monoclinic As2Se3, indium dopant on an arsenic site (In_As), 4e site, 3 × Se at avg. 2.42 Å, all Δμ = 0 vs. the pure elements; r2SCAN+rVV10 with HSE06 band edges (remark: not checked against measurements); energy of defect formation with the Fermi level at the gap centre -0.56 eV; favored charge state for the Fermi level at the gap center 0.00 e
3C-SiC in F-43m, No. 216, vanadium dopant on a carbon site, Δμi = 0 for all elements, relative to the elemental phases; HSE (remark: a hybrid suits this metal reservoir poorly; not checked against measurements); energy of defect formation with the Fermi level at the gap centre 5.58 eV; favored charge state for the Fermi level at the gap center 2 e; defect formation energy ΔHD,q (q = +3, EF = EV) 2.69 eV; defect formation energy ΔHD,q (q = +2, EF = EV) 3.35 eV; defect formation energy ΔHD,q (q = +1, EF = EV) 4.60 eV; defect formation energy ΔHD,q (q = 0, EF = EV) 6.40 eV